First-principles data

Calculations on a neutral In vacancy in InGa2AlAs4 (P-4m2) (64-atom cell, from the pure elements) with DFT (r2SCAN) yield a formation enthalpy of 3.38 eV.
With DFT-PBE, we obtain for the (001) surface of RuSe2 (Pa-3) (5.9 Å film) a conduction band minimum below the vacuum level of 4.29 eV.
With DFT-PBE, we obtain for In2AlP2As(11-20) (P3m1) (8.3 Å film) an average nearest-neighbor distance of 2.475 Å, a distance between the top and bottom atomic planes of the slab of 7.230 Å and a shortest interatomic distance d_min of 2.337 Å.
Calculations on ScHf3N (Cmcm) with DFT-PBEsol yield a mean atomic volume of 17.9 A^3/atom.
Calculations on PbTi3(0001) (P6_3/mmc) (9.4 Å film) with rSCAN yield a WF of 4.37 eV.
Calculations on a neutral oxygen monovacancy (V(O)) (3-fold site) in MnSnO4 (P2/m) (24-atom cell, from the pure elements) with DFT-PBEsol yield a formation enthalpy of 3.24 eV.
Calculations on RuAl2(100) (I4/mmm) (4.7 Å film) with DFT-PBE yield a WF of 4.36 eV.
Calculations on a sheet of 2H-WTe2 (P63/mmc) (4 layers) with DFT (r2SCAN) yield a calculated min. direct gap of 1.106 eV.